First-principles data

At the HSE06 level, a tungsten-on-hafnium substitution in ferroelectric orthorhombic hafnia (charge -1, spin 3/2, about C1 symmetry, nucleus: O with 2 Hf at 2.01 to 2.11 Å and 1 W at 2.07 Å, 2.07 Å from the atom with the most spin) (remark: the electron may be partly the host's own) shows an isotropic ¹⁷O hyperfine constant A_iso of -1.84 MHz, a ¹⁷O dipolar hyperfine coupling T (A∥ = a_iso + 2T) of 2.24 MHz, a net spin within the atom's Voronoi cell of 0.111 electrons and a p-orbital spin population in the atom's PAW sphere of 0.023 electrons.

At the PBEsol on HSE06 geometries level, the oxygen self-interstitial paired with an yttrium-on-aluminum substitution in alpha-aluminum oxide (space group R-3c) (charge +2, spin 1, about C1 symmetry, nucleus: O with 1 O at 1.38 Å, 1 Al at 1.81 Å and 1 Y at 2.37 Å, part of the defect, 3.97 Å from the atom with the most spin) shows an isotropic ¹⁷O hyperfine constant A_iso of -45.7 MHz, a ¹⁷O dipolar hyperfine coupling T (A∥ = a_iso + 2T) of -24.7 MHz, a ¹⁷O quadrupolar coupling constant CQ of -16.5 MHz and a net spin within the atom's Voronoi cell of 0.288 electrons.

According to PBEsol on HSE06 geometries, an yttrium-on-zirconium substitution paired with an yttrium-on-zirconium substitution in monoclinic zirconium dioxide (charge -1, spin 1/2, about C1 symmetry, nucleus: O with 1 Zr at 2.12 Å and 2 Y at 2.27 to 2.34 Å, with the most spin) (remark: this charge is never the stable one) has an isotropic ¹⁷O hyperfine constant A_iso of -17.7 MHz, a ¹⁷O dipolar hyperfine coupling T (A∥ = a_iso + 2T) of -77.9 MHz, a ¹⁷O quadrupolar coupling constant CQ of -9.33 MHz and a net spin within the atom's Voronoi cell of 0.542 electrons.

At the HSE06 level, a hafnium-on-germanium substitution paired with an aluminum-on-germanium substitution in alpha-quartz germania (charge 0, spin 1/2, about C1 symmetry, nucleus: O with 1 Ge at 1.74 Å and 1 Al at 1.75 Å, 2.46 Å from the atom with the most spin) (remark: HSE06, which gave the structure, may spread the hole too far) shows an isotropic ¹⁷O hyperfine constant A_iso of -30.8 MHz, a ¹⁷O dipolar hyperfine coupling T (A∥ = a_iso + 2T) of -42.4 MHz, a net spin within the atom's Voronoi cell of 0.255 electrons, a spin-up minus spin-down s occupation in the atom's PAW sphere of 0.006 electrons and a p-orbital spin population in the atom's PAW sphere of 0.221 electrons.

According to PBEsol on HSE06 geometries, a scandium-on-hafnium substitution paired with a nitrogen-on-oxygen substitution in HZO (space group Pc) (polar orthorhombic phase, Hf and Zr in alternate (001) planes, charge +1, spin 1/2, on the O site with 2 Hf and 1 Zr at a mean 2.11 Å, about C1 symmetry, nucleus: O with 1 N at 1.39 Å, 1 Hf at 2.20 Å, 1 Sc at 2.27 Å and 1 Zr at 2.44 Å, 1.39 Å from the atom with the most spin) has an isotropic ¹⁷O hyperfine constant A_iso of -4.58 MHz, a ¹⁷O dipolar hyperfine coupling T (A∥ = a_iso + 2T) of -24.3 MHz, a ¹⁷O quadrupolar coupling constant CQ of -10.3 MHz and a net spin within the atom's Voronoi cell of 0.143 electrons.